{"compound": "InGaZnO4 quenched into the amorphous state at 270 K ps⁻¹", "system": "O vacancy (charge +1; the missing O was bonded to 1 In and 2 Ga; nearest metals Ga at 1.5 Å, Ga at 1.7 Å, In at 2.4 Å, In at 3.4 Å and In at 3.7 Å)", "method": "r2SCAN meta-GGA", "remark": "not checked against measurements; a learned potential made the glass; this form is never the stable one in HSE06", "standard deviation of the full EPR spectrum due to In, Ga and H hyperfine splittings [mT]": 58.4, "square root of the second central moment of the full EPR spectrum due to In, Ga and H hyperfine interactions without the nucleus contributing most [mT]": 30.8, "fractional spin participation ratio in a supercell of approximately 170 atoms": 0.051}
{"compound": "amorphous In-Ga-Zn oxide (In:Ga:Zn = 1:1:2)", "system": "O vacancy (charge +1; the missing O was bonded to 1 In, 1 Ga and 2 Zn; nearest metals Ga at 1.9 Å, Zn at 1.9 Å, In at 2.1 Å, Zn at 2.4 Å and In at 3.3 Å)", "method": "HSE06 on r2SCAN geometries", "remark": "not checked against measurements; a learned potential made the glass; it may ionize in a larger cell; this form is never the stable one in HSE06", "standard deviation of the full EPR spectrum due to In, Ga and H hyperfine splittings [mT]": 46.9, "square root of the second central moment of the full EPR spectrum due to In, Ga and H hyperfine interactions without the nucleus contributing most [mT]": 23.4, "fractional spin participation ratio in a supercell of approximately 160 atoms": 0.057}